Simulation summary

* Na2NbF7 [C2]: PBE magnetic moment per atom 0.0 μ_B/atom
* 4H-tin disulfide: rev-vdW-DF2 magnetic moment per atom 0.0 μ_B/atom